Calculated properties

Task: estimate the r²SCAN result for L10 NiCu [P4/mmm].
Answer: mean Fermi velocity 3.237 10⁵ m/s